Calculated properties

| crystal | case | method | remark | result |
|---|---|---|---|---|
| dimerized Ge(100) (2×1) fully covered by SH/H pairs, one per dimer, with the SH groups in line along one side of the row | Zn atom (in C2H5Zn; bonded to C, and to 2 S of the surface) of the adsorbed product of the step S-H* + ZnEt2 → S-ZnEt* + C2H6, at a coverage of 0.78/nm² | HSE06 ΔSCF on r²SCAN+rVV10 geometries | not checked against measurements; the product may have lower forms | Zn 2p3/2 core-level binding-energy shift relative to Zn with 2 C neighbours in gaseous DEZ -1.47 eV |
| fluorinated wurtzite ZnO(10-10), with 11.9 F per nm² | surface Zn atom (bonded to 2 F and O, and to Cl of the adsorbate; 1.2 Å below the adsorbate-free surface's top heavy atom) beside reacted TaCl5 (split into Cl4Ta (on F, O and Zn) and Cl (on Zn)), coverage 0.75 per nm² | PBEsol ΔSCF on r²SCAN+rVV10 geometries | its lab check passed, but had no case like this; the surface is metastable, as it has a lower form; other products may be lower | Zn 2p3/2 core-level shift with respect to the substrate line 0.43 eV |